DFT results

r2SCAN+rVV10 run on amorphous Al2O3 with a surface F coverage of 7.2 nm⁻², etch step HF(g) → F (on 1 Al) + H (on 1 O), with the surface's O-Al and O-Al parted (HF splitting its H-F bond, starting over Al and O), 1.11 nm² surface cell (remark: one patch of a glass that a learned potential made; the surface is metastable, as it has a lower form; charges from the smooth valence density) finished: Bader charge of the reacting Al atom at the transition state = 2.50 e, Bader charge of the reacting O atom at the transition state = -1.66 e, Bader charge of the reacting F atom at the transition state = -0.79 e, Bader charge of the reacting H atom at the transition state = 0.71 e